Calculated properties

Calculations on L21 YAu2In (r2SCAN structure) with LAK + Boltzmann transport with a constant relaxation time (remark: the same calculation in r2SCAN missed its lab check on Hall coefficients for a constant mean free path; the mean Hall coefficient's sign depends on the scattering that is assumed) yield an ordinary weak-field Hall coefficient at 295 K (negative if electron-like) of -0.206 ×10⁻¹⁰ m³/C.